DFT results

crystal	space group	functional	volume [Å^3/atom]
RbKLi$_2$Se$_2$	P4mm	r2SCAN+rVV10	25.1